Computed values

We ran r²SCAN on HSE06 geometries on an interstitial copper atom in sapphire (Al2O3) (charge 0, spin 1/2, about C1 symmetry, nucleus: O with 4 Al at 1.87 to 2.00 Å, 1.89 Å from the atom with the most spin) (remark: this charge is never the stable one) and found that its ¹⁷O CQ is 2.72 MHz and its spin-up minus spin-down electron count in the atom's Voronoi cell is 0.015 electrons.
When the Ge-Sn bond-breaking step in wet etching of GeSn (modeled by the Ge(OH)3-SnH3 cluster) by liquid water (associative mechanism, in pure water, 3 extra water molecules treated explicitly) is calculated with ωB97M-V/SMD//B3LYP-D4 (remark: this method missed its lab check), the electronic energy of the pre-reaction complex with respect to the separated reactants is -35.7 kJ/mol, the ΔEel(separated reactants → TS1, Ge–O formation + 2 H transfers) is 36.9 kJ/mol, the electronic energy of formation of the first intermediate (adduct) from the isolated reactants is 32.4 kJ/mol, the electronic energy of TS2 (Ge-Sn bond cleavage) relative to the separated reactants is 78.2 kJ/mol, the relative electronic energy of the second intermediate (bond cleaved, new group at the center, separated reactants set to zero) is 67.0 kJ/mol and the electronic energy of TS3 (H transfer) relative to the separated reactants is 100.0 kJ/mol.
When the reaction Ir(EtCp)(cod)* → Ir(cyclo[C(CHCH3)CHCHCHCH])(cod)* + H* on Ir(111) precovered with 5.6 NH per nm² (1.61 nm² cell, cod: 1,5-cyclooctadiene) is calculated with r²SCAN+rVV10//rev-vdW-DF2 (remark: the same calculation in rev-vdW-DF2 missed its lab check on clean surfaces' barriers; the layer has a lower arrangement that the search missed; the layer rearranges into a lower form than its reference; the search may have missed a lower arrangement of the layer; it binds differently on the clean surface), the TS energy shift, covered minus clean surface, gas-referenced is 1.23 eV.
We ran scalar-relativistic CCSD(T) on the oxygen–zinc neutral-atom pair in isolation (lowest electronic state found, relative to the separated-atom limit) (remark: not checked against measurements) and found that its two-body interaction energy at 0.4 Å separation is 926.6 eV, its two-body interaction energy at 0.45 Å separation is 645.9 eV, its two-body interaction energy at 0.5 Å separation is 460.2 eV, its two-body interaction energy at 0.6 Å separation is 248.6 eV, its two-body interaction energy at 0.7 Å separation is 143.3 eV and its two-body interaction energy at 0.8 Å separation is 85.55 eV.
When gaseous FeOBr2 (name: dibromooxoiron) is calculated with ωB97M-V//ωB97X-D3(BJ) (remark: spin-contaminated), the energy of the rearranged cation relative to the cation at the neutral geometry is -1.19 eV.
We ran r²SCAN+rVV10 on C impurity at the coincidence-matched Cu(111)/bilayer-graphene heterointerface (most stable site, one solute atom per 0.66 nm², matched at 12:13 surface cells, rotated by 16.1°, graphene strained by -1.5% and -1.5%) (remark: an idealized interface, with no sites tried inside the graphene) and found that its distance between the carbon solute and its closest copper neighbor is 1.87 Å, its atoms-in-molecules (AIM) charge of the C solute atom is -1.00 e, its μ_Hirshfeld(C solute) is 0.00 μ_B and its Voronoi volume VV of solute C is 7.2 Å^3.
When an O atom (bonded to 3 In and 1 Ga at 2.09 to 2.32 Å) in a-In-Ga-O (cation ratio In:Ga = 2:1) (sample 2, generated by quenching, no defect introduced) is calculated with r2SCAN (remark: such values missed their lab check; a learned potential made the glass), the ¹⁷O quadrupole coupling C_Q (eQV_zz/h) is 1.37 MHz and the EFG asymmetry parameter η is 0.62.
When the clean ZrN(100) surface with an adsorbed Ti_6 cluster (lowest-energy isomer identified, without surface reaction) is calculated with PBEsol (remark: the same calculation in r2SCAN+rVV10 missed its lab check; the program warned about an electronic state; its magnetic state differs between methods), the binding energy per atom relative to isolated adatoms (positive = bound) is 1.21 eV, the binding energy of one atom to the rest of the adsorbed cluster, relative to an isolated adatom (positive if bound) is 1.64 eV, the energy per atom relative to the bulk metal is 0.76 eV, the per-atom atomisation energy of the adsorbed cluster into gas-phase atoms, leaving the clean slab is 5.07 eV, the binding energy relative to separate adsorbed clusters of 4 and 2 atoms (positive if bound) is 1.39 eV and the binding energy relative to separate adsorbed clusters of 3 and 3 atoms (positive if bound) is 2.61 eV.
When the iridium copper boride IrCuB [Fdd2] (r²SCAN meta-GGA geometry, axes labelled b, a, c from longest to shortest) is calculated with r²SCAN+SOC + Boltzmann transport with a constant mean free path (remark: the same calculation in r2SCAN missed its lab check), the ordinary RH at 295 K (H ∥ a, low-field limit, negative if electron-like) is 0.926 ×10⁻¹⁰ m³/C, the ordinary low-field Hall coefficient RH for B ∥ b at 295 K (negative for electrons) is -2.53 ×10⁻¹⁰ m³/C, the RH (ordinary, B → 0, B ∥ c, T = 295 K, negative if electron-like) is 6.84 ×10⁻¹⁰ m³/C and the orientationally averaged weak-field ordinary Hall coefficient at 295 K is 1.75 ×10⁻¹⁰ m³/C.
We ran LC-ωPBE-D3(BJ)/SMD//B3LYP-D4 on the aqueous cleavage of the Ge-Si bond of Ge(SiH3)(OH)2-SiH3 (a cluster model of SiGe) by F⁻ (6 further explicit waters, etchant at 1 mol/L, an alternative to the lowest path found, associative path) (remark: this method missed its lab check; rough, as a constrained structure stands in for a saddle; ωB97M-V's barriers for Ge and SiGe are far above those from measured etch rates) and found that its effective activation Gibbs energy at 25 °C (maximum rise above the lowest preceding minimum, reactants included) is 141.8 kJ/mol.
When the gas-phase ion-pair formation e⁻ + TeMeCl → TeMe⁺ + Cl⁻ + e⁻ is calculated with PBE0-D3(BJ)//ωB97X-D3(BJ) (remark: not checked against measurements), the Eth (thermochemical, 0 K) is 7.45 eV.
We ran r²SCAN-D4//ωB97X-D3(BJ) on the gas-phase dissociative ionization e⁻ + SiH3CH2SiH2Me → SiH3CH2SiH2 + CH3⁺ + 2 e⁻ (parent molecule: 1,3-disilabutane) (remark: not checked against measurements) and found that its Eth (thermochemical, 0 K) is 13.63 eV.
We ran detailed balance with unit sticking on RPBE//rev-vdW-DF2 on Ru(C6H6)(chd) adsorbed on Ru(10-15) (chd: 1,3-cyclohexadiene) (remark: the same calculation in rev-vdW-DF2 missed its lab check on binding energies; some starts fell apart, so it may be short-lived) and found that its desorption rate constant at 200 °C, log10(k/s⁻¹) is 6.6, its desorption rate constant at 300 °C, log10(k/s⁻¹) is 8.7 and its desorption rate constant at 400 °C, log10(k/s⁻¹) is 10.1.
We ran B2GP-PLYP-D3(BJ)//ωB97X-D3(BJ) on the gas-phase ion-pair formation e⁻ + Mo(MeCp)(CO) → Mo(MeCp)⁻ + CO⁺ + e⁻ (remark: not checked against measurements; a ground state's spin is unsure; spin-contaminated) and found that its Eth (thermochemical, 0 K) is 15.71 eV.
When Fe(C2H3O2)(H2O)5⁺ (aq) (octahedral, quintet, ligand bound by 1 carboxyl O; ligand, in any protonation state: acetate) is calculated with B3LYP-D4/C-PCM with no outer waters, the Fe–O(carboxyl) distance is 2.043 Å, the length of the shortest Fe–OH₂ bond is 2.178 Å and the longest Fe–O(H2O) bond is 2.193 Å.
We ran HSE06 + Boltzmann transport with a constant mean free path on intermetallic SrPdIn [Pnma] (r2SCAN-relaxed structure, b < a < c) (remark: not checked against measurements) and found that its relative resistivity change in a transverse magnetic field (orbital effect, averaged over three axes, B times mean free path of 100 T nm) is 3.2 %, its relative resistivity change in a transverse magnetic field (orbital effect, averaged over three axes, B times mean free path of 1000 T nm) is 77 %, its longitudinal orbital magnetoresistance Δρ/ρ at Bℓ = 100 T nm, averaged over three axes is 1.6 % and its longitudinal orbital magnetoresistance Δρ/ρ at Bℓ = 1000 T nm, averaged over three axes is 28 %.
We ran PBEsol ΔSCF on r²SCAN+rVV10 geometries on a C atom (bonded to H and 2 C; one of 3 alike) of intact adsorbed pyridine on F-covered Si(100)-p(2×1) with all dimers doubly occupied (one F per dimer Si) (adsorbate coverage of 0.85 per nm²) (remark: at best metastable, as a reacted form is lower; less sure, as electrons probably drifted into a level that the hole pulls down) and found that its C 1s BE (vs. E_vac of the adsorbate-free surface, one-point calibration to experiment) is 291.67 eV.
We ran PBE0-D3(BJ) on the gas-phase reaction BCl2(OtBu) → BCl2(OH) + Me2C=CH2 and found that its imaginary frequency of the transition state (absolute value) is 845 1/cm, its C-H distance of the breaking bond at the TS is 1.212 Å, its O-C distance of the breaking bond at the TS is 2.358 Å and its O···H separation in the TS structure for the nascent bond is 1.507 Å.
We ran rev-vdW-DF2 on Al(N(CH3)2)(CH3) adsorbed on Al-terminated Al3Ti(110) and found that its q_Bader(ads) is -0.44 e, its work-function difference between the surface with and without the adsorbate, one adsorbate per 1.4 nm² is -0.36 eV and its highest harmonic vibrational frequency of the adsorbate is 2992 1/cm.
We ran r2SCAN on an interstitial fluorine atom complexed with an interstitial fluorine atom in indium gallium zinc oxide InGaZnO4 [P2/m] (Ga and Zn ordered in rows, charge 0, on the O site with 2 Ga at 1.89 to 1.90 Å and 2 Zn at 1.99 to 2.34 Å, atom: F with 2 Ga at 1.92 to 1.94 Å, 1 Zn at 2.30 Å, 1 F at 2.42 Å and 4 O at 2.43 to 2.47 Å, part of the defect) and found that its ground-state partial charge on fluorine from Bader analysis is -0.79 e.
When the aqueous cleavage of the Si-O bond of Si(SiH3)3-OH (a cluster model of silicon) by HF2⁻ (3 further explicit waters, etchant at 1 mol/L, associative path) is calculated with LC-ωPBE-D3(BJ)/SMD//B3LYP-D4 (remark: this method missed its lab check), the reactant-complex free energy at 25 °C, referenced to the free reactants is 22.4 kJ/mol, the Gibbs energy change at 25 °C on going from the separated reactants to transition state 1 (Si-F formation accompanied by 2 H transfers) is 61.9 kJ/mol, the Gibbs free energy of the intermediate (adduct) relative to the separated reactants at 25 °C is 47.4 kJ/mol and the free energy of the product complex with respect to the isolated reactants at 25 °C is 10.7 kJ/mol.
When a Ga atom (bonded to 4 O; 3.38 Å from the defect) at interstitial H (charge -1; as H on metal; nearest metals In at 1.7 Å, In at 2.1 Å, In at 3.1 Å, Ga at 3.2 Å and Ga at 3.4 Å) in amorphous In-Ga-Zn oxide (In:Ga:Zn = 4:1:1) is calculated with HSE06 on r²SCAN geometries (remark: such values missed their lab check; a learned potential made the glass; usually not the lowest form at this charge), the nuclear quadrupole coupling constant C_Q of ⁷¹Ga is 15.6 MHz.
We ran r²SCAN+rVV10 on bis(cyclopentadienyl)dimethylhafnium adsorbed on a full inhibitor layer of butanethiol (bound by BuSH → C4H9* + S* + ½ H2; 2.7 per nm²), less one molecule per cell, on bare (110) face of tungsten (1.48 nm² surface unit cell) and found that its shortest distance from the molecule's C to the surface's W is 2.54 Å, its vertical distance of the precursor's Hf above the undisturbed layer's highest heavy atom is 0.3 Å and its adsorbate net charge from Bader analysis is -0.02 e.
When the gas-phase dissociative ionization e⁻ + HfBr(NMe2) → HfBr⁺ + NMe2 + 2 e⁻ is calculated with r²SCAN-D4//ωB97X-D3(BJ) (remark: not checked against measurements; the spin-orbit correction may lower a closed shell slightly too much), the Eth (thermochemical, 0 K) is 10.85 eV.
We ran scalar-relativistic MP2 on the silver–antimony neutral-atom pair in isolation (vs. Ecm, classical scattering on the repulsive part of V(r), lowest state found) (remark: not checked against measurements) and found that its transport cross section at 100 eV is 5.37 Å², its transport cross section at 300 eV is 3.54 Å² and its transport cross section at 1000 eV is 1.99 Å².
We ran B3LYP-D4/C-PCM with no outer waters on MnCl2(H2O)4⁺ (aq) (quintet complex with an octahedral structure) and found that its internuclear distance of the Mn–Cl bond is 2.241 Å, its length of the shortest Mn–OH₂ bond is 2.133 Å and its longest Mn–O(H2O) bond is 2.141 Å.
We ran one-shot HSE06 on r²SCAN+rVV10 orbitals and geometries on an isolated slab of 6 cation layers cleaved from bulk brookite TiO2 parallel to (001) (Miller indices referred to a 9.2 × 5.4 × 5.1 Å cell, under +2% biaxial strain, clean surfaces) (remark: not checked against measurements; one-shot gaps come out too wide in this compound; the k-mesh can miss a band edge) and found that its EA (bulk band edge, mean of both faces) is 3.84 eV.
When the gas-phase dissociative ionization e⁻ + NbO2F → NbO2⁺ + F + 2 e⁻ is calculated with PBE0-D3(BJ)//ωB97X-D3(BJ) (remark: not checked against measurements), the Eth (thermochemical, 0 K) is 13.84 eV.
When an interstitial hydrogen atom in ordered Hf0.5Zr0.5O2 [Pc] (polar orthorhombic phase, Hf and Zr in alternate (001) planes, charge -1, atom: Zr with 1 H at 1.95 Å and 7 O at 2.07 to 2.29 Å, 1.9 Å from the defect) is calculated with HSE06 ΔSCF on r²SCAN geometries (remark: such values missed their lab check, which had only other elements), the ΔBE(Zr 3d) vs. defect-free bulk is -0.61 eV.
When fluorite CoSi2(110) with one adsorbed H atom per cell (120 Å² surface cell) is calculated with LAK + Boltzmann transport (remark: the same calculation in r2SCAN missed its lab check on pure metals; the bare face reconstructs in this cell), the degree of diffuse electron scattering, 1 - p (0 when purely specular) is 0.476, the resistivity increase due to surface scattering times film thickness, per surface, for thick films, averaged over the direction of current flow is 8.37 μΩ cm nm, the resistivity increase due to surface scattering times film thickness, per surface, for thick films carrying current along [1-10] is 6.60 μΩ cm nm, the resistivity increase due to surface scattering times film thickness, per surface, for thick films carrying current along [001] is 10.20 μΩ cm nm, the cross section for diffuse scattering per defect is 21.6 Å² and the resistivity-thickness product increment from surface defects, per unit areal density (1 nm⁻²), referenced to the clean surface is 3.79 μΩ cm nm.
When monoclinic (P21/c) Hf0.5Zr0.5O2 with Ti on 9.38% of the cation sites (stress-free, one quasi-random Zr15Hf14Ti3O64 cell) is calculated with LDA (remark: not checked against measurements), the energy referenced to the polar Pca21 structure is -49.3 meV per formula unit.
When the aqueous cleavage of the Si-O bond of Si(OH)2-O in the ring Si(OH)2O(Si(OH)2O)3 (a cluster model of SiO2) by water (helped by H3PO4) (3 extra explicit H2O, [etchant] = 1 M, associative pathway) is calculated with r²SCAN-D4/SMD//B3LYP-D4 (remark: this method missed its lab check), the reactant-complex free energy at 25 °C, referenced to the free reactants is -31.3 kJ/mol, the Gibbs free energy of the first transition state (Si-O bond formation) relative to the separated reactants at 25 °C is 46.1 kJ/mol, the Gibbs free energy of the intermediate (adduct) relative to the separated reactants at 25 °C is 19.8 kJ/mol, the ΔG(TS2, Si–O cleavage + 3 H transfers) vs. separated reactants at 25 °C is 45.2 kJ/mol and the free energy of the product complex with respect to the isolated reactants at 25 °C is 8.7 kJ/mol.